Simulation summary

- P segregated to the coincidence interface between Ir(111) and N-terminated wurtzite AlN(000-1), energetically preferred interstitial site, solute coverage of one atom per 0.77 nm², surface unit cells matched 4:3, relative rotation 30°, 1% and 1% strain on AlN: DFT-r2SCAN (remark: not checked against measurements; an idealized interface, with no sites tried inside the AlN) solute segregation energy, referenced to a substitutional site in bulk Ir (negative values favour segregation) -2.49 eV
- Nb segregated at the Σ5 (310)[001] symmetric tilt grain boundary in fcc Ir, replacing Ir at the most compressed boundary site, coverage of one solute atom per 0.94 nm²: DFT-r2SCAN (remark: this method missed its lab check) solute segregation energy, referenced to a substitutional site in bulk Ir (negative values favour segregation) -0.34 eV
- Ru at the coincidence interface of Ir(111) with Ti(0001), one solute atom per 1.02 nm², matched at 16:13 surface cells, rotated by 13.9°, Ti strained by 2.7% and 2.7%: DFT-r2SCAN (remark: not checked against measurements; an idealized interface, with no sites tried inside the Ti; the interface's composition is only metastable; a lower structure may exist) lowest segregation energy, referenced to a substitutional site in bulk Ir (negative values favour segregation) 0.04 eV